Computed values

With LDA, we obtain for a freestanding sheet of Hf₄ZrSe₁₀ an ionization potential of 5.60 eV.